Th<sub>2</sub>SbN<sub>2</sub> [I4/mmm, tetragonal] / r2SCAN / minimum Th–N interatomic distance 2.33 Å / minimum Th–Sb interatomic distance 3.68 Å